1. Ni3PtCu3 in #160: DFT-PBEsol net spin moment 0.12 μB/atom
2. CoPt2Cu3 in Pmmm: PBEsol+SOC net spin moment 0.39 μB/atom
3. NbMnAs in #189: DFT-PBEsol (remark: not the ground state; doubtful: the cell's symmetry or starting geometry may have kept it from a lower structure) net spin moment 0.47 μB/atom
4. α-Sr2VO4: DFT (LDA) net spin moment 0.11 μB/atom
5. MoGaF6 in #225: DFT (r2SCAN) net spin moment 0.38 μB/atom
6. FePd4Ni4 in #12, -1% biaxial strain in the (100) plane: DFT (r2SCAN) net spin moment 0.88 μB/atom
7. HfCrPt6 in #123: r2SCAN-L net spin moment 0.40 μB/atom
8. CoRh in #62, on the lattice of CoNi: DFT-PBEsol net spin moment 0.61 μB/atom
9. Mg2CrTaN4 in #10, +1.5% uniaxial strain along [100], other dimensions held: DFT-PBEsol net spin moment 0.00 μB/atom
10. V3FeCo4 in #139: DFT (r2SCAN) (remark: doubtful) net spin moment 0.00 μB/atom
11. Fe in #225, +1.2% shear strain between [001] and [110]: DFT (r2SCAN) net spin moment 2.56 μB/atom [expt.: unstrained Fe (Im-3m): saturation moment per atom = 2.218 μB (0 K)]
12. pyrochlore Y2Mo2O7, -1% biaxial strain in the (001) plane: hybrid DFT (HSE06) net spin moment 0.36 μB/atom
13. VWS3Se in #156, at 4 GPa: r2SCAN+D3(BJ) net spin moment 0.15 μB/atom
14. KRhF6 in #148: PBEsol+SOC net spin moment 0.25 μB/atom
15. TiBrI2 in #40, +2% uniaxial strain along [010]: DFT (LDA) (remark: doubtful: the k-mesh, or the interpolation on it, may be too coarse) net spin moment 0.12 μB/atom
16. C14H14NiO16 in #2: OFR2 net spin moment 0.04 μB/atom
17. IrCo4NiGa2 in #166: DFT (r2SCAN) net spin moment 0.99 μB/atom
18. Pb2RuTaO6 in P4/mmm, +2% biaxial strain in the (110) plane: DFT (r2SCAN) net spin moment 0.10 μB/atom
19. MnRhNiAl in #47: HISS (remark: doubtful: it relaxed to a cell whose proportions differ from the given one's by over 8%) net spin moment 1.29 μB/atom
20. Co9ZnGa2 in #123, at 12 GPa: PBEsol+SOC net spin moment 1.01 μB/atom
21. NdCN2F in #63: MS1 net spin moment 0.60 μB/atom
22. Mn3B4 in #71, at 8 GPa: DFT (r2SCAN) net spin moment 0.98 μB/atom
23. K2H4CoS2O10 in #2: PBEsol+U net spin moment 0.16 μB/atom
24. Ta4FeCu3 in #123, on the lattice of Zr4FeCu3: DFT (r2SCAN) net spin moment 0.23 μB/atom
25. Co8BC3 in #12, spins ferromagnetic: SCAN+rVV10 (remark: doubtful) net spin moment 0.38 μB/atom
26. RbMgCrI6 in #149: HLE16 net spin moment 0.33 μB/atom
27. β-Pu2O3: DFT-PBEsol net spin moment 2.00 μB/atom
28. Ta7Fe6 in R-3m: WC net spin moment 0.63 μB/atom
29. Fe3Pd3Pt2Ni2 in #6: optB88-vdW net spin moment 1.15 μB/atom
30. LaFeO3 in #74: vdW-DF-C09 net spin moment 0.00 μB/atom [expt.: LaFeO3 (orthorhombic perovskite, Pnma): saturation moment per atom = 0.0088 μB (single crystal, in a saturating field, weak ferromagnetic moment of canted antiferromagnet)]
31. Sn3VSe3Te5 in #156: rev-vdW-DF2 net spin moment 0.13 μB/atom
32. GdCoIn5 in #123: PBEsol+U+SOC net spin moment 1.00 μB/atom